* F-covered monoclinic ZrO2(-111), 18.0 F atoms/nm², reaction Zr(hfac)3* + F* → Zr vacancy + ZrF(hfac)3(g) at a top Zr atom (originally bonded to 6 F; already out on the surface, 6.4 Å from its lattice site), after surface restructuring, in a cell of 1.33 nm²: RPBE//r2SCAN+rVV10 (remark: not checked against measurements; crowded by its periodic images; the surface has many rebuilt forms, and lower ones may exist; the surface is metastable, as it has a lower form) desorption energy of the etch product -0.78 eV
* β-ZrF4(100) with one added ZrF4 unit, reaction Zr(tfac)4* → Zr(tfac)4(g) (tfac = trifluoroacetylacetonate) at the added Zr atom (originally bonded to 6 F), A = 1.54 nm² per surface cell: RPBE//r2SCAN+rVV10 (remark: not checked against measurements; a state may be metastable; crowded by its periodic images) desorption energy of the etch product -2.12 eV
* fluorine-passivated α-Al2O3(0001) with 10.2 fluorine atoms per nm², reaction Al(acnac)3* → Al vacancy + Al(acnac)3(g) (acnac = 4-iminopent-2-en-2-olate) at a top Al atom (originally bonded to 3 F and 3 O), after surface restructuring, in a cell of 1.37 nm²: RPBE//r2SCAN+rVV10 (remark: not checked against measurements; a state may be metastable; crowded by its periodic images; the surface has many rebuilt forms, and lower ones may exist) desorption energy of the etch product 1.68 eV
* five-coordinate site of α-AlF3(01-12), reaction Al(acnac)2* + F* → Al vacancy + AlF(acnac)2(g) (acnac = 4-iminopent-2-en-2-olate) at a top Al atom (originally bonded to 5 F), A = 1.92 nm² per surface cell: rev-vdW-DF2//r2SCAN+rVV10 (remark: not checked against measurements; a state may be metastable) desorption energy of the etch product 4.42 eV
* fluorinated anatase TiO2(101), with 10.3 F per nm², reaction Ti(HCOO)2* + 2 F* → Ti vacancy + TiF2(HCOO)2(g) at a top Ti atom (originally bonded to 4 O and 2 F), 1.16 nm² cell: r2SCAN+rVV10 (remark: not checked against measurements) desorption energy of the etch product 3.54 eV
* ScF3(100) surface at a six-coordinate site, reaction Sc(Me2amd)3* → Sc vacancy + Sc(Me2amd)3(g) (Me2amd = N,N'-dimethylacetamidinate) at a top Sc atom (originally bonded to 6 F), A = 1.62 nm² per surface cell: rev-vdW-DF2//r2SCAN+rVV10 (remark: not checked against measurements; a state may be metastable; includes a rearrangement of the surface; the vacancy's form may be peculiar to r2SCAN+rVV10) desorption energy of the etch product 3.23 eV